Calculated properties

crystal & system & method & remark & QTAIM charge of O in the presence of the core hole, including the hole's charge [e] \\
\hline
hydroxylated wurtzite ZnO(0001) surface with 5.6 OH per nm² in bridge sites & surface O atom (bonded to H and Zn, and to W of the adsorbate; 0.8 Å above the adsorbate-free surface's top heavy atom) beside the adsorbed product of the step O-H* + WF6 → O-WF5* + HF, coverage = 0.92/nm2 & r2SCAN on r2SCAN+rVV10 geometries & the slab has an unscreened polarization field; the product may have lower forms; less sure, as electrons probably drifted into a level that the hole pulls down & -0.80 \\